Computed values

r2SCAN+rVV10 gives the reaction Ru(chd)(CO)3 → Ru(chd)(CO)2* + CO (Ru(chd)(CO)3 = tricarbonyl(1,3-cyclohexadiene)ruthenium) at a full inhibitor layer of acetic acid (bound by AcOH + NH2* → C2H3O2* + NH3; 4.3 per nm²), less one molecule per cell, on amorphous Si3N4 with 4.3 NH2 and 4.3 NH per nm² (1.16 nm² cell) (remark: not checked against measurements; its edge-sharing tetrahedra may be unusually reactive; one patch of a glass that a learned potential made; the slab has a lower form) a final-state energy with products adsorbed, relative to reactants at infinite separation of 0.42 eV and an overall reaction energy, separated reactants to separated products of 0.74 eV.